Computed values

Calculations on a tin–vacancy defect pair (SnGa–VGa) in indium gallium zinc oxide in P2/m, monoclinic (Ga and Zn ordered in rows, charge -1, spin 1/2, about C1 symmetry, nucleus: In with 6 O at 2.09 to 2.25 Å, 4.81 Å from the atom with the most spin) with HSE06 (remark: this charge is never the stable one; the isotropic part lacks core polarization) yield a smallest-magnitude principal value of the ¹¹⁵In hyperfine tensor of -12.6 MHz, an A(¹¹⁵In) principal value (second largest in magnitude) of -13.9 MHz and a largest-magnitude principal component of the indium-115 hyperfine interaction of -14.0 MHz.

With HSE06, we obtain for Zn on In's site next to interstitial H in bixbyite In2O3 in Ia-3 (charge +1, spin 1/2, on the In site with 6 O at a mean 2.19 Å, about C1 symmetry, nucleus: In with 6 O at 2.14 to 2.21 Å, 2.16 Å from the atom with the most spin) (remark: the isotropic part lacks core polarization) a smallest-magnitude principal value of the ¹¹⁵In hyperfine tensor of -117 MHz, an A(¹¹⁵In) principal value (second largest in magnitude) of -120 MHz and a largest-magnitude principal component of the indium-115 hyperfine interaction of -129 MHz.